Computed values

Au7CdAl2(1 0 1) surface (P21), slab: large; learned potential, on a structure that it relaxed and DFT didn't; OH adsorption energy from a machine learning potential (structure relaxed with that potential, not DFT) 0.56 eV; OOH adsorption energy from a machine learning potential (structure relaxed with that potential, not DFT) 4.14 eV; OH adsorption energy minus OOH adsorption energy from a machine learning potential on its own optimised structure without DFT reoptimisation -3.589 eV